First-principles data

SCAN predicts that Al2GaPAs2 [P3m1] (remark: doubtful: it includes the strain energy of another functional's geometry) has a formation enthalpy of -0.57 eV per atom.

DFT-PBEsol predicts that the (110) surface plane of ordered In0.25Al0.75 [Pmmm] (9.6-Å-thick slab) has a work function φ of 4.01 eV.